[Sb(C₆H₄O₇)(H₂O)₂]⁻(aq) (roughly square pyramidal, singlet, ligand bound by 1 alcohol O and 2 carboxyl O; ligand, in any protonation state: citrate) was studied in B3LYP-D4/C-PCM with no outer waters, where its Sb–O bond length to the ligand's alcohol group equals 2.003 Å, its min. Sb–O bond length (ligand carboxyl O) equals 2.135 Å, its Sb–O(ligand carboxyl) bond length (max.) equals 2.186 Å, its shortest Sb–O_w bond distance equals 2.452 Å and its greatest antimony–oxygen bond length to an aqua ligand equals 2.511 Å.